Calculated properties

[RPBE//r²SCAN+rVV10] α-quartz SiO2 (10-10) slab, vicinal silanol coverage 7.6 nm⁻², etch step (*O)3Si(OH) + H2O(g) → (*O)2Si(OH)2 + *OH (H2O breaking the Si-O back bond), 1.31 nm² cell (remark: r2SCAN+rVV10 missed its lab check on barriers): activation energy E_a with respect to the adsorbed reactant state = 2.32 eV, TS energy relative to isolated reactants = 2.05 eV, backward activation energy E_a,b = 1.57 eV
[r²SCAN+rVV10] clean (110) surface of AlAs, reaction SbH3(g) → SbH2* + H* (dissociative adsorption; SbH2 goes to the Al atom and H to the As atom) at two bonded surface atoms (bare Al and bare As), 1.36 nm² cell (remark: this method missed its lab check on barriers): reaction barrier with respect to the adsorbed initial state = 0.90 eV, TS energy relative to isolated reactants = 0.12 eV, barrier ΔE‡ to the back reaction = 0.49 eV
[rev-vdW-DF2//r²SCAN+rVV10] sixfold-coordinated site on ScF3(100), ligand transfer F* + Al(CH3)3 → CH3* + AlF(CH3)2, which hands CH3 to a top Sc atom (originally bonded to 6 F), 1.62 nm² cell (remark: r2SCAN+rVV10 missed its lab check on barriers; a higher saddle may lie on the way; a lower path may exist): energy barrier from the adsorbed state = 0.56 eV, transition state energy with respect to the separated reactants = -0.96 eV, energy barrier of the back reaction from the adsorbed products = 0.57 eV, E_a,overall (largest rise from any state to a later one, incl. desorption) = 2.06 eV
[ωB97M-V//r²SCAN+rVV10 with a CCSD(T) cluster correction] H-covered Si(001)-2×1 with unrebonded SB steps, reaction Si3H8(g) + H* → SiH3* + Si2H6(g) (exchange with a surface group; the molecule's Si atom gives one of its own H atoms to the leaving group, and takes the surface's) at a surface Si atom at a step's edge, 4.73 nm² cell (remark: not checked against measurements): forward barrier, highest climb from a minimum to a saddle point = 1.81 eV, reverse barrier (largest rise from a minimum to a saddle) = 1.81 eV